formula, system, method, remark, activation barrier (from the adsorbed state) [eV]
low quartz SiO2(10-10) with 7.6 vicinal silanols per square nanometre, "etch step (*O)2SiF2 + HF(g) + NH3(g) → (*O)SiF3 + *OH + NH3(g) (HF breaking the Si-O back bond, with NH3 as the proton's relay; once the site has reacted with 1 HF), 1.31 nm² cell", HSE06-D3(BJ)//r2SCAN+rVV10 with a CCSD(T) cluster correction, r2SCAN+rVV10 missed its lab check on barriers; a lower path may exist; a proton is already shared or passed in the adsorbed state, 1.10